Calculated properties

Ta_Mo at the (112)[1-10] symmetric tilt grain boundary in C11b MoSi2, areal solute density 1/0.82 nm⁻² / RPBE (remark: not checked against measurements) / segregation energy from a substitutional site in bulk MoSi2 (negative if bound) (most stable site) -0.68 eV